| compound | case | method | remark | result |
|---|---|---|---|---|
| gas-phase reaction V(OMe)4 + NH3 → V(NH2)(OMe)3 + MeOH | - | transition-state theory on ωB97M(2)//PBE0-D3(BJ) | not checked against measurements; the barrier from the reactants' complex may be much higher | log10(k′/s⁻¹), with k′ the pseudo-first-order rate constant at 100 Pa co-reactant and 200 °C -4.0; log10(k′/s⁻¹), with k′ the pseudo-first-order rate constant at 100 Pa co-reactant and 300 °C -2.8; log10(k′/s⁻¹), with k′ the pseudo-first-order rate constant at 100 Pa co-reactant and 400 °C -2.0 |
| rutile TiO2 with 2 Ti replaced by Al and 1 oxygen vacancy in a supercell of 16 formula units | single-domain (101) film held at -1% biaxial strain, 0 K, fixed cell, most favorable configuration found, space group P1, ideal rutile coordinate system | r2SCAN+rVV10 with PBEsol's Born charges and ε∞ | this method missed its lab check; the rutile cell can't hold a distortion that may lower it; functionals disagree over twofold along one direction; for one orientation of the dopants; the cell is polar, so this may be a frozen ferroelectric's response; undoped rutile TiO2 comes out much too soft | minimum eigenvalue of the total (electronic + ionic) dielectric tensor 58.4; intermediate principal static relative permittivity 93.6; largest principal static dielectric constant 367 |
| amorphous form of In2O3 | In atom (bonded to 6 O; 3.34 Å from the defect) at interstitial H (charge -1; as a hydroxyl; nearest metals In at 2.6 Å, In at 2.7 Å, In at 2.8 Å, In at 2.9 Å and In at 2.9 Å) | HSE06 on r2SCAN geometries | such values missed their lab check, which had only other elements; a learned potential made the glass; it may ionize in a larger cell; metals trap two of the electrons, and in HSE06 such forms are almost never as stable as charge +1; includes a lasting rearrangement of the glass | ¹¹⁵In quadrupolar coupling constant C_Q -145 MHz |
| adsorbed SiF3 on Si-terminated NiSi2(111) | - | r2SCAN+rVV10//rev-vdW-DF2 | the same calculation in rev-vdW-DF2 missed its lab check | formation energy E_f with respect to gaseous HF, SiH4 and H2 -4.76 eV |
| conversion of H2O* + O* into 2 OH* on the Mo(321) slab | - | rev-vdW-DF2 | this method missed its lab check; no saddle, as the path falls straight to the products; the top lies below the separated reactants or products | barrier along the proposed path, relative to the separately adsorbed reactants -0.05 eV |
| tetragonal HfO2 in P42/nmc with Sc at 6.25% of the cation sites, compensating O vacancies at 1.56% and non-compensating O vacancies at 3.12% of the O sites | fully relaxed, single Hf30Sc2O61 SQS | r2SCAN+rVV10 | this method missed its lab check; the tetragonal cell is distorted, and is tetragonal only on average | energy relative to the polar orthorhombic Pca2_1 phase 36.6 meV per formula unit |
| the reactant complex of the gas-phase ligand exchange Ir(acac)(cod) + BH3 → IrH(cod) + BH2OC(CH3)(CHC(CH3)(O)) | singlet; acac: acetylacetonate, cod: 1,5-cyclooctadiene | ωB97X-D3(BJ) | - | entropy with respect to the infinitely separated reactants (298 K, 1 bar) -152.5 J/(mol K); length of the extra carbon-boron bond connecting the two reaction partners 1.71 Å; Mayer bond index of the additional C–B bond joining the two reactants 0.71; Hirshfeld fragment charge (first reactant) 0.34 e |
| nitrogen-on-oxygen substitutional defect in amorphous indium-gallium-zinc oxide (In:Ga:Zn molar ratio of 1:4:1) | at an O position whose bonds measured 1.81 and 1.91 Å to Ga and 2.12 Å to In before the defect was introduced | DFT-r2SCAN | a learned potential made the glass; not checked against measurements, and a related check on crystals missed; one site in one model | reaction energy for filling the oxygen vacancy with ½N2 (charge state 0 → -1, Fermi level at the CBM, negative if favorable) -0.39 eV; reaction energy for filling the oxygen vacancy with ½N2 (charge state +2 → -1, Fermi level at the CBM, negative if favorable) 0.70 eV |